Computed values

## monoclinic hafnia, N replacing O complexed with Ti replacing Hf, charge +2, spin 1/2, on the O site with 3 Hf at a mean 2.08 Å, about C1 symmetry, nucleus: Ti with 6 O at 1.92 to 2.26 Å and 1 N at 2.01 Å, part of the defect, 2.01 Å from the atom with the most spin
DD-PBE0 on HSE06 geometries results
remark: transition-metal guests' couplings missed their lab check; the orbital term is left out, and may be large
dipolar hyperfine constant T for ⁴⁷Ti (A∥ = a_iso + 2T): -0.45 MHz